| Compound | Symmetry | Theory | Bulk modulus K [GPa] |
|---|---|---|---|
| VO2F | Cc, no. 9 | r2SCAN meta-GGA | 30 |
| Cu2PdO3 | Cccm, no. 66 | r2SCAN+U+rVV10 | 175 |
| AgCuInGaS4 | I-4 | r2SCAN meta-GGA | 71 |
| dolomite-type BaTi(BO3)2 | - | r2SCAN+rVV10 | 111 |